## Si₆Sn₂CGe₃ [Fmm2, orthorhombic]
r2SCAN meta-GGA results
enthalpy of formation: 0.28 eV/atom

## SrCu₂Si₂ [I4/mmm, tetragonal]
r2SCAN meta-GGA results
enthalpy of formation: -0.38 eV/atom

## Sr4P3N [Cm]
r2SCAN meta-GGA results
enthalpy of formation: -0.93 eV/atom

## W₂MnRu [Fm-3m, cubic]
HSE06 hybrid DFT results
enthalpy of formation: 0.49 eV/atom

## VZn₃Ga₃ [R-3m, rhombohedral]
MS1 results
remark: doubtful: it includes the strain energy of another functional's geometry
enthalpy of formation: -0.14 eV/atom

## Sr₆AsN [C2/m, monoclinic]
r2SCAN meta-GGA results
enthalpy of formation: -0.59 eV/atom

## SrCdIn [C2/m, monoclinic]
r2SCAN meta-GGA results
enthalpy of formation: -0.51 eV/atom

## AlInSi₂S₆ [Cm, monoclinic]
DFT-LDA results
enthalpy of formation: -0.77 eV/atom

## Ga₂Al₂AsSb₃ [P3m1, trigonal]
PET-MAD-S 1.6 (machine-learned potential) results
enthalpy of formation: -0.26 eV/atom

## rubidium hexafluorotitanate(IV) (Rb₂TiF₆) [Fm-3m, cubic]
HSE06 hybrid DFT results
enthalpy of formation: -3.40 eV/atom

## Co₂NiSn₂ [R3m, rhombohedral]
optPBE-vdW results
enthalpy of formation: 0.18 eV/atom

## TiMo₄Al₃ [I4/mmm, tetragonal]
AM05 results
remark: doubtful: it includes the strain energy of another functional's geometry
enthalpy of formation: -0.10 eV/atom

## lutetium monosilicate (Lu₂SiO₅) [I4₁/amd, tetragonal]
r2SCAN meta-GGA results
enthalpy of formation: -3.49 eV/atom

## LuGa₂Ge₂ [I4/mmm, tetragonal]
HSE06 hybrid DFT results
enthalpy of formation: -0.13 eV/atom

## Sn₃Ge₄S₃Se₄ [R3m, rhombohedral]
BLYP results
remark: doubtful: it relaxed to a cell whose proportions differ from the given one's by over 8%
enthalpy of formation: -0.39 eV/atom

## lithium hexafluorogermanate (Li₂GeF₆) [P-31m, trigonal]
r²SCAN+rVV10 results
enthalpy of formation: -2.99 eV/atom

## Sr₂Cu₂MgO₂Se₂ [I4/mmm, tetragonal]
GGA-PBEsol results
enthalpy of formation: -1.72 eV/atom

## Nb₂Cu [P4/nmm, tetragonal]
HSE06 hybrid DFT results
enthalpy of formation: 0.05 eV/atom

## TaNb₂N [Cmmm, orthorhombic]
MS1 results
enthalpy of formation: -0.53 eV/atom

## MgPbF₆ [R-3, rhombohedral]
SevenNet-l3i5 (machine-learned potential) results
enthalpy of formation: -2.58 eV/atom

## ReFeB₂ [Amm2, orthorhombic]
HSE06 hybrid DFT results
remark: doubtful
enthalpy of formation: -0.18 eV/atom

## BaMg₂AgZn [I4mm, tetragonal]
GGA-PBEsol results
enthalpy of formation: -0.17 eV/atom

## Ni₅AsTe₂ [I4/mmm, tetragonal]
r²SCAN+rVV10 results
enthalpy of formation: -0.19 eV/atom

## Pb₅S₄Te [C2/m, monoclinic]
PET-OMAD-S (machine-learned potential) results
enthalpy of formation: -0.50 eV/atom

## CaRuIrAs2 [I-4m2]
r²SCAN+SOC results
enthalpy of formation: -0.69 eV/atom

## RaAlInBr₆ [R3, rhombohedral]
r²SCAN+D3(BJ) results
enthalpy of formation: -1.64 eV/atom

## BaRaSr4S6 [C2/m]
r²SCAN+SOC results
remark: doubtful: it includes the strain energy of another functional's geometry
enthalpy of formation: -2.43 eV/atom

## HfNb₂Se₅Te [Cm, monoclinic]
r²SCAN+SOC results
remark: doubtful: it includes the strain energy of another functional's geometry
enthalpy of formation: -1.05 eV/atom

## CaMgRh₂C₂ [Fmmm, orthorhombic]
AM05 results
enthalpy of formation: 0.17 eV/atom

## LiAg [Fd-3m, cubic]
r2SCAN meta-GGA results
enthalpy of formation: -0.11 eV/atom

## LiAgAsCl₆ [C2, monoclinic]
HSE06 hybrid DFT results
enthalpy of formation: -0.82 eV/atom

## HgZn2SeTe2 [Imm2]
GGA-PBEsol results
enthalpy of formation: -0.35 eV/atom